DFT results

| Crystal | Case | Method | Remark | ¹⁷O quadrupolar coupling constant C_Q [MHz] |
|---|---|---|---|---|
| amorphous InGaZnO4 of low density (5.24 g/cm³) | O atom (bonded to 1 In, 1 Ga and 1 Zn; 3.10 Å from the defect) at an O vacancy holding two H (charge +2; as one H on metal and a hydroxyl; the missing O was bonded to 2 In and 1 Ga; nearest metals Ga at 1.8 Å, In at 2.3 Å, In at 2.4 Å, Ga at 3.2 Å and In at 3.4 Å) | HSE06 on r2SCAN geometries | such values missed their lab check; a learned potential made the glass | 5.43 |
| amorphous In-Zn oxide (In:Zn = 1:1) | O atom (bonded to 2 In and 2 Zn; to 2 In and 3 Zn without the defect; 2.92 Å from the defect) at an O vacancy (charge +2; the missing O was bonded to 1 In and 3 Zn; nearest metals Zn at 2.0 Å, Zn at 2.2 Å, Zn at 2.5 Å, In at 2.6 Å and Zn at 3.4 Å) | LAK on r2SCAN geometries | such values missed their lab check; a learned potential made the glass | 3.19 |
| amorphous In-Zn-O with In:Zn = 1:3 | O atom (bonded to 2 In and 2 Zn; 2.99 Å from the defect) at an O vacancy (charge +2; the missing O was bonded to 3 In and 1 Zn; nearest metals Zn at 1.7 Å, In at 2.6 Å, In at 2.7 Å, In at 2.8 Å and Zn at 3.2 Å) | HSE06 on r2SCAN geometries | such values missed their lab check; a learned potential made the glass; includes a lasting rearrangement of the glass | -1.60 |
| amorphous In-Ga-O with In:Ga = 3:1 | O atom (bonded to 1 In and 2 Ga at 1.82 to 2.25 Å), non-defective cell, melt-quench realization 2 | LAK on r2SCAN geometries | such values missed their lab check; a learned potential made the glass | 4.89 |
| In-Ga-Zn oxide (amorphous, 3:1:2 metal atomic ratio) | O atom (bonded to 3 In and 1 Zn at 2.08 to 2.32 Å), non-defective cell, melt-quench realization 7 | LAK on r2SCAN geometries | such values missed their lab check; a learned potential made the glass | -3.02 |
| amorphous Ga-Zn-O with Ga:Zn = 1:2 | O atom (bonded to 1 Ga and 2 Zn; to 1 Ga and 3 Zn without the defect; 3.97 Å from the defect) at an O vacancy holding two H (charge 0; as two H on metals; the missing O was bonded to 2 Ga and 1 Zn; nearest metals Ga at 1.8 Å, Zn at 2.0 Å, Zn at 2.5 Å, Zn at 2.6 Å and Zn at 3.5 Å) | LAK on r2SCAN geometries | such values missed their lab check; a learned potential made the glass; includes a lasting rearrangement of the glass | 4.15 |
| amorphous In-Ga-O with In:Ga = 1:2 | O atom (bonded to 2 In and 1 Ga at 1.89 to 2.10 Å), non-defective cell, melt-quench realization 2 | r2SCAN with semicore states | such values missed their lab check; a learned potential made the glass | 5.04 |
| amorphous-phase Ga2O3 | O atom (bonded to 3 Ga at 1.88 to 1.96 Å), non-defective cell, melt-quench realization 2 | HSE06 on r2SCAN geometries | such values missed their lab check; a learned potential made the glass | 5.71 |